Calculated properties

Compound & Space group & System & Method & Remark & Isotropic part of the ¹⁷O hyperfine tensor [MHz] & ¹⁷O dipolar hyperfine coupling T (A∥ = a_iso + 2T) [MHz] & Electric quadrupole interaction constant eQV_zz/h of O-17 [MHz] & Local spin population from Voronoi analysis [electrons] \\
\hline
HfO2 & Pca21 & N on O's site next to Sc on Hf's site, charge +1, spin 1/2, on the O site with 3 Hf at a mean 2.10 Å, about C1 symmetry, nucleus: O with 1 N at 1.39 Å, 2 Hf at 2.20 to 2.41 Å and 1 Sc at 2.27 Å, 1.39 Å from the atom with the most spin & PBEsol on HSE06 geometries & the electron may be partly the host's own & -4.36 & -23.3 & -10.4 & 0.137 \\